Calculated properties

* LaCuSb (P-6m2, #187): LDA (VWN) density of states N(E) averaged over approximately E<sub>F</sub> ± 0.2 eV 0.851 states/eV per atom, average electron speed at the Fermi level 2.895 10⁵ m/s
* Ga<sub>2</sub>Se<sub>5</sub> (C2/m, #12): MACE-MPA-0+D3(BJ) (machine-learned potential) bulk modulus K 22 GPa
* L10 NiFe, uniaxial ε_[100] = +3%, ε<sub>⊥</sub> = 0: optPBE-vdW density of states N(E) averaged over approximately E<sub>F</sub> ± 0.2 eV 0.688 states/eV per atom, average electron speed at the Fermi level 4.259 10⁵ m/s, spin polarization ratio near the Fermi energy -52.51 %, largest atomic spin magnetic moment 2.662 Bohr magnetons, applied uniaxial stress (σ > 0 for tension) 9.360 GPa [experiment: unstrained Fe0.5Ni0.5 (alloy, Fm-3m): ordered moment 2.6 μB (for Fe, neutron diffraction and magnetometry)]
* Cd2SeTe (I-42d), at 2 GPa: hybrid DFT (HSE06) (remark: without LO-TO splitting) highest optical phonon frequency at Γ 191 cm^-1
* PbGe<sub>2</sub>Cl<sub>6</sub> (C2/m, #12): optB86b-vdW (remark: doubtful: it includes the strain energy of another functional's geometry) formation energy -1.03 eV atom⁻¹
* NbCu<sub>2</sub> (Immm, #71): PET-OMat-S (machine-learned potential) (remark: doubtful: it relaxed to a cell whose proportions differ from the given one's by over 8%) isotropic shear modulus μ (Hill approximation) 44.70 GPa, E<sub>VRH</sub> 122.7 GPa, Hill-averaged Poisson ratio 0.372, longitudinal sound velocity v<sub>l</sub> (polycrystalline) 5.032 km s⁻¹, S-wave velocity of the polycrystalline material 2.269 km s⁻¹, Debye temperature (elastic) 315.9 K
* Ag<sub>3</sub>VTe<sub>4</sub> (P-43m, #215): DFT-PBEsol (remark: doubtful) direction-averaged optical dielectric constant 9.390, polarization-averaged long-wavelength refractive index 3.064
* Ga<sub>6</sub>SbAs<sub>5</sub> (Cm, #8): DFT-PBEsol atomic volume 23.9 Å³ per atom
* ZrMnCoGe (F-43m, #216), (001) biaxial strain, ε<sub>∥</sub> = +3%, ε<sub>⊥</sub> = 0: B3LYP+SOC calculated min. direct gap 1.608 eV, energy relative to the unstrained structure 30.76 meV per atom, average in-plane normal stress (+ tensile, − compressive) 10.95 GPa
* BaLiCuSi (R3m, #160): DFT-PBEsol Debye temperature (elastic) 268.6 K
* GaVO4 (C2/m): DFT-PBEsol isotropic shear modulus μ (Hill approximation) 61.30 GPa, E<sub>VRH</sub> 163.0 GPa, highest zone-center phonon frequency of the computed cell 942.2 cm^-1, Hill-averaged Poisson ratio 0.329, longitudinal sound velocity v<sub>l</sub> (polycrystalline) 7.301 km s⁻¹, S-wave velocity of the polycrystalline material 3.682 km s⁻¹
* CaHf<sub>2</sub>Ir<sub>2</sub> (Fmmm, #69): HSE12s calculated bandgap energy 0.00 eV
* Cd<sub>3</sub>STe<sub>2</sub> (P3m1, #156): Stillinger-Weber (force field) atomic volume 30.7 Å³ per atom
* LiIn<sub>2</sub>BiI<sub>6</sub> (R3, #146): DFT-PBEsol bulk modulus K 9 GPa
* Sr<sub>4</sub>AsBiO (I4mm, #107): DFT (r2SCAN) crystallographic density D<sub>x</sub> 5.156 g/cc, mean nearest-neighbour (NN) spacing 2.790 Å, lattice parameter along the a axis 4.909 Å, unit cell dimension c 17.38 Å, avg. NN distance at the As site (13 neighbors) 3.556 Å
* Ga5As4Sb (R3m), at 3 GPa: PBE0 calculated min. direct gap 1.323 eV
* ordered Mg<sub>0.8</sub>Zn<sub>0.2</sub>Se (R3m, #160): hybrid DFT (HSE06) lattice parameter along the a axis 4.171 Å, unit cell dimension c 51.21 Å, crystallographic density D<sub>x</sub> 3.599 g/cc, mean nearest-neighbour (NN) spacing 2.542 Å, distance from magnesium to the closest atom in its first coordination shell 2.559 Å, largest Mg–ligand distance in the first coordination shell 2.582 Å
* MgCd<sub>5</sub>Se<sub>4</sub>Te<sub>2</sub> (P3m1, #156): DFT-PBEsol (remark: without LO-TO splitting) highest optical phonon frequency at Γ 257 cm^-1
* barium aluminum tantalate (Fm-3m, #225), external pressure of 8 GPa: DFT (r2SCAN) calculated min. direct gap 4.203 eV
* InAl<sub>2</sub>NP<sub>2</sub> (P3m1, #156), external pressure of 16 GPa: PBE0 calculated bandgap energy 1.94 eV
* Mg6SnO8 (Fm-3m): PBEsol+D3(BJ) static relative permittivity 9.3
* GaBAs<sub>2</sub> (P3m1, #156), (0001) plane strained biaxially by +2.4%: hybrid DFT (HSE06) calculated bandgap energy 0.65 eV
* Mg2Lu3In (P-3m1): MACE-MPA-0 (machine-learned potential) atomic volume 25.5 Å³ per atom
* Ta2AlC MAX phase (P63/mmc), -1% biaxial strain in the (11-20) plane: hybrid DFT (HSE06) lowest Γ-point phonon frequency excluding acoustic modes (imaginary reported as negative) 68.19 cm^-1